Simulation summary

Q: What does PET-MAD-S 1.6 (machine-learned potential) give for WCu4 (space group I4/mmm)?
A: The elastic stiffness coefficient c44 is 115.2 GPa, the ν_VRH is 0.332, the polycrystalline longitudinal sound velocity is 4.643 km s⁻¹, the polycrystalline shear wave velocity is 2.326 km s⁻¹ and the elastic Debye temperature θ_D is 335.8 K.

Q: What does DFT (LDA) give for rhombohedral ordered In₀.₂₅Ga₀.₇₅N (space group R3m)?
A: The mean atomic volume is 12.2 Å3/atom.

Task: estimate the SevenNet-0 (machine-learned potential) result for hexagonal ordered Al₀.₂₅Ga₀.₇₅OF (space group P6̄m2).
Answer: heat of formation -2.38 eV/atom

Task: estimate the DFT (LDA) result for tetragonal GaAsSe₄ (space group P4̄2c) (remark: doubtful: it relaxed to a cell whose proportions differ from the given one's by over 8%).
Answer: heat of formation -0.16 eV/atom